First-principles data

- AuIn₂Sb₃(010) slab [Imm2], thickness t = 7.0 Å: PBEsol electronic DOS in a window of about ±0.2 eV centered on the Fermi energy 1.034 states/eV per atom
- Al₅GeH₁₈ [C2], well-separated dopants: PBE (remark: doubtful: it includes the strain energy of another functional's geometry) E(pair) − E(isolated defects) -0.497 eV
- Hg₂CdTe₃, (010) slab, film thickness ~14 Å, {110}-oriented with respect to the parent cubic axes, Se in place of the outermost Te: r2SCAN ionisation energy 5.41 eV
- SnTiMgO₅ [Cmc2₁]: PBE calculated band gap 3.10 eV
- W3S4Se2 [Cm], sheet, 3 layers: LDA (remark: doubtful) ionisation energy 4.63 eV
- VTa₂N₃ [P3]: LDA (remark: doubtful: it includes the strain energy of another functional's geometry) formation energy per atom -1.47 eV per atom
- SnInAu₂ [Pmn2₁]: PBE electronic DOS in a window of about ±0.2 eV centered on the Fermi energy 0.370 states/eV per atom
- ordered NiGe₀.₅Si₀.₅(100) slab [P2₁], thickness t = 9.1 Å: r2SCAN surface energy γ 0.58 J/m2